Simulation summary

Compound  Case  Functional  r(Si–N_leaving) [Å]
first intermediate (INT1) in the aqueous reaction of HF with SiF3-NHSiH3 (silicon nitride cluster model, Si-N scission)  1 further explicit water, etchant at 1 mol/L, associative path; at this point: adduct  B3LYP-D4/C-PCM  1.706